{"compound": "reaction H2O* + Cl* → HCl* + OH* on Ir(111) precovered with 7.8 Cl per nm²", "system": "1.03 nm² surface supercell", "method": "optB88-vdW//rev-vdW-DF2", "remark": "not checked against measurements; the layer rearranges into a higher form than its reference, and a lower one may exist; the search may have missed a lower arrangement of the layer", "reaction energy E_rxn, non-interacting separate adsorbates [eV]": 1.15}
{"compound": "elementary step HCOOH* → COOH* + H* on Rh(111) precovered with 1.9 cyclopentadienyl groups per nm²", "system": "1.57 nm² surface supercell", "method": "rev-vdW-DF2", "remark": "not checked against measurements; an adsorbed state may be short-lived", "reaction energy E_rxn, non-interacting separate adsorbates [eV]": -0.73}
{"compound": "decomposition of surface-bound Al(CH2CHCH2)I2 to surface-bound AlI2 and CH2CHCH2 on aluminum-terminated Ni2Al3(10-11)", "method": "RPBE//rev-vdW-DF2", "remark": "this method puts whole depositions too far uphill", "reaction energy E_rxn, non-interacting separate adsorbates [eV]": -0.32}